{"formula": "titanium disilicide", "sg": "Fddd, No. 70", "case": "structure type C54, axis convention c > a > b, tensile axis [001], other σij = 0", "xc": "DFT (r2SCAN)", "remark": "past the first instability in r2SCAN", "strain energy at 10% tensile strain [meV atom⁻¹]": 131.0, "strain energy at 12.5% tensile strain [meV atom⁻¹]": 187.7, "strain energy at 15% tensile strain [meV atom⁻¹]": 247.8, "strain energy at 17.5% tensile strain [meV atom⁻¹]": 310.3, "strain energy at 20% tensile strain [meV atom⁻¹]": 374.5, "strain energy at 22.5% tensile strain [meV atom⁻¹]": 439.2}
{"formula": "GaAs", "sg": "F-43m", "case": "ordered alloy with Si on 1 of 8 As sites, neutral Ga8As7Si cell of symmetry F-43m, in tension along [111], other stresses relaxed", "xc": "DFT (r2SCAN)", "strain energy at 15% tensile strain [meV atom⁻¹]": 160.0, "strain energy at 16.6% tensile strain [meV atom⁻¹]": 189.1, "strain energy at 17.5% tensile strain [meV atom⁻¹]": 206.1, "strain energy at 18.8% tensile strain [meV atom⁻¹]": 228.9, "strain energy at 20% tensile strain [meV atom⁻¹]": 250.7}
{"formula": "nickel monoaluminide", "sg": "Pm-3m, No. 221", "case": "compression ∥ [111], all other σij = 0", "xc": "DFT (r2SCAN)", "strain energy at 0.8% compressive strain [meV atom⁻¹]": 0.7, "strain energy at 2% compressive strain [meV atom⁻¹]": 5.0, "strain energy at 4% compressive strain [meV atom⁻¹]": 21.5, "strain energy at 6% compressive strain [meV atom⁻¹]": 52.1, "strain energy at 8% compressive strain [meV atom⁻¹]": 99.6, "strain energy at 10% compressive strain [meV atom⁻¹]": 167.2}
{"formula": "Ge", "sg": "Fd-3m", "case": "in biaxial tension in (110), equal strains in the plane, free along its normal", "xc": "DFT (r2SCAN)", "elastic strain energy per atom under a biaxial strain of 0.8% [meV atom⁻¹]": 1.6, "elastic strain energy per atom under a biaxial strain of 2% [meV atom⁻¹]": 9.5, "elastic strain energy per atom under a biaxial strain of 4% [meV atom⁻¹]": 36.1, "elastic strain energy per atom under a biaxial strain of 6% [meV atom⁻¹]": 76.7, "elastic strain energy per atom under a biaxial strain of 8% [meV atom⁻¹]": 129.3, "elastic strain energy per atom under a biaxial strain of 10% [meV atom⁻¹]": 191.2}